DFT results

La3Ag2NiSn3 [P-62m]; SG4; calculated band gap: 0.00 eV
W2Co3Ag3 [Amm2], at 5 GPa; DFT (PBEsol); calculated band gap: 0.00 eV
Ba3BiAs4 [Immm], +2.25% uniaxial strain along [001]; HSE06 hybrid DFT; calculated band gap: 0.00 eV
PbGe3Si14C2 [Pm]; HSE12s; calculated band gap: 0.23 eV